DFT results

When a chlorine atom occupying an oxygen lattice site (ClO) in orthorhombic GeO (germanium(II) oxide) in No. 29 is calculated with r²SCAN+rVV10 with HSE06 band edges (remark: further charges may be stable), the no-phonon line energy for hole trapping by the defect in charge state -1 is 1.59 eV, the reorganisation energy λ for hole capture by a centre of charge -1 is 0.72 eV, the average phonon energy for hole capture in charge state -1 is 30 meV, the classical activation barrier to radiationless hole capture at a centre of charge -1 is 0.26 eV, the emission peak energy for radiative hole capture in charge state -1 is 0.86 eV and the FWHM at 300 K of the luminescence from hole capture by a centre of charge -1 is 0.48 eV.